MACE-MPA-0 (machine-learned potential) gives Al substituting for Pb (site 2 of 2) in Pb2SnI6 (space group P3m1) (1 in 8) (remark: doubtful: it includes the strain energy of another functional's geometry) an energy of substitution of 0.92 eV.